First-principles data

zinc blende InAs [F-43m], type: rock salt by r²SCAN → structural energy difference, rocksalt (RS) minus this structure 241 meV atom⁻¹
hexagonal ZnS by r²SCAN → structural energy difference, rocksalt (RS) minus this structure 309 meV atom⁻¹